First-principles data

Q: What does phonons at Γ and the response to a field (r2SCAN+rVV10) give for CdMgSe2 (#33) (temperature: 600, bands: hse06, carriers: electrons, doping: 19)?
A: The relative permittivity εr (static, AMSET input) is 7.9 and the effective phonon energy for polar optical scattering is 29 meV.

Q: What does r2SCAN meta-GGA give for inverse perovskite InTi3C?
A: The mean atomic volume is 15.2 Å³ per atom.